First-principles data

crystal & case & theory & remark & result \\
\hline
interstitial Na in amorphous Ti$_{38}$B$_{25}$N$_{37}$ & starting positions at the largest voids, after relaxation, mean over sites & RPBE on r2SCAN geometries & the same calculation in r2SCAN missed its lab check; a learned potential made the glass; other atoms move most in some hops; single hops understate the barrier to diffusion & minimum single-hop barrier 1.88 eV; solution energy at the easiest hop's saddle against bulk Na 2.53 eV \\
interstitial Bi in amorphous Zr$_{41}$Si$_{11}$N$_{48}$ & starting positions at the largest voids, after relaxation, mean over sites & RPBE on r2SCAN geometries & the same calculation in r2SCAN missed its lab check; a learned potential made the glass; single hops understate the barrier to diffusion & minimum single-hop barrier 1.16 eV; solution energy at the easiest hop's saddle against bulk Bi 2.92 eV \\
interstitial Pt in amorphous Ta$_{50}$N$_{32}$O$_{18}$ & starting positions at the largest voids, after relaxation, mean over sites & PBEsol on r2SCAN geometries & the same calculation in r2SCAN missed its lab check; a learned potential made the glass; other atoms move most in some hops; the glass settled further at some sites; single hops understate the barrier to diffusion & minimum single-hop barrier 1.85 eV; solution energy at the easiest hop's saddle against bulk Pt 2.02 eV \\
interstitial Sb in amorphous Ru$_{70}$Ta$_{30}$ & starting positions at the largest voids, after relaxation, mean over sites & PBEsol on r2SCAN geometries & the same calculation in r2SCAN missed its lab check; a learned potential made the glass; other atoms move most in some hops; single hops understate the barrier to diffusion & minimum single-hop barrier 1.70 eV \\
interstitial Ge in amorphous Cu$_{50}$Ta$_{50}$ & starting positions at the largest voids, after relaxation, mean over sites & r²SCAN & this method missed its lab check; a learned potential made the glass; single hops understate the barrier to diffusion & minimum single-hop barrier 0.88 eV \\
an extra Zn atom in amorphous Ta50C25N25 & relaxed from the largest voids, mean over sites & PBEsol on r2SCAN geometries & the same calculation in r2SCAN missed its lab check; a learned potential made the glass; single hops understate the barrier to diffusion & minimum single-hop barrier 1.54 eV; solution energy at the easiest hop's saddle against bulk Zn 2.28 eV \\
interstitial Sn in amorphous Ir$_{45}$Ta$_{55}$ & starting positions at the largest voids, after relaxation, mean over sites & PBEsol on r2SCAN geometries & the same calculation in r2SCAN missed its lab check; a learned potential made the glass; other atoms move most in some hops; single hops understate the barrier to diffusion & minimum single-hop barrier 1.52 eV \\
interstitial Zr in amorphous Hf$_{41}$Si$_{11}$N$_{48}$ & starting positions at the largest voids, after relaxation, mean over sites & PBEsol on r2SCAN geometries & the same calculation in r2SCAN missed its lab check; a learned potential made the glass; some hops end in hardly any well; single hops understate the barrier to diffusion & minimum single-hop barrier 1.31 eV; solution energy at the easiest hop's saddle against bulk Zr 0.78 eV \\